| Compound | Case | Functional | Remark | Result |
|---|---|---|---|---|
| Si dangling bond (backed by two Si and one O) with Sb in place of the Si near the interface of HfO2/SiO2 on Si(001) | 0.6 Å into the Si from interface 1, the upper (001) face of Si against SiO2 | r²SCAN | one site in one model; not checked against measurements | passivation reaction energy (negative if exothermic) exchanging atoms with rhombohedral Sb and Si (Fermi level at mid-gap of Si) 0.20 eV |
| undercoordinated Si site (one dangling bond, three bonds to O) occupied by Sb instead of Si near the interface of SiO$_2$ on {0001}-oriented 4H-SiC | 4.6 Å into the amorphous SiO2 from interface 1, the Si face, (0001), of 4H-SiC against SiO2 | HSE | one site in one model; not checked against measurements | passivation reaction energy (negative if exothermic) exchanging atoms with rhombohedral Sb and Si (Fermi level at mid-gap of 4H-SiC) 1.80 eV |